According to r2SCAN meta-GGA, orthorhombic Hf2TiN3 in Immm has a density of states at the Fermi energy of 0.28 per eV per atom.
At the r2SCAN meta-GGA level, tetragonal Ag5Zn in P4/mmm shows a density of states at the Fermi energy of 0.25 per eV per atom.
According to r2SCAN meta-GGA, orthorhombic TaCrAl in Amm2 has a density of states at the Fermi energy of 0.56 per eV per atom.
At the r2SCAN meta-GGA level, tetragonal Ta3Pd2 in I4/mmm shows a density of states at the Fermi energy of 0.66 per eV per atom.
At the r2SCAN meta-GGA level, monoclinic BiZrS2 in C2/c shows a density of states at the Fermi energy of 0.47 per eV per atom.
According to r2SCAN meta-GGA, orthorhombic LuCo5P3 in Pnma has a density of states at the Fermi energy of 0.30 per eV per atom.
At the r2SCAN meta-GGA level, tetragonal VPt12In3 in P4/mmm shows a density of states at the Fermi energy of 0.72 per eV per atom.
At the r2SCAN meta-GGA level, monoclinic Sr2AgAl3 in Cm shows a density of states at the Fermi energy of 0.63 per eV per atom.